## B substituting for Si at the coincidence interface of Si-terminated NiSi2(111) with O-terminated α-quartz SiO2(0001), most stable site, one solute atom per 0.88 nm², matched at 7:4 surface cells, rotated by 19.1°, SiO2 strained by 2.4% and 2.4%
r2SCAN results
remark: an idealized interface, with no sites tried inside the SiO2; the partner has distorted
shortest B-Si distance from the solute: 2.08 Å
shortest B-Ni distance from the solute: 2.26 Å
Bader partial charge of the B impurity atom: -1.23 e
Voronoi atomic volume of segregated B: 13.0 Å³

## interstitial B at the metastable form of the coincidence interface of C54 TiSi2(001) with N-terminated wurtzite AlN(000-1), most stable site, one solute atom per 0.79 nm², matched at 4:9 surface cells, rotated by 0.1°, AlN strained by 2.5% and 1.9%, with a the shortest axis and c the longest
r2SCAN results
remark: an idealized interface, with no sites tried inside the AlN; the clean interface may be only metastable
shortest B-Si distance from the solute: 2.04 Å
shortest B-Ti distance from the solute: 2.27 Å
Bader partial charge of the B impurity atom: -2.12 e
Voronoi atomic volume of segregated B: 11.2 Å³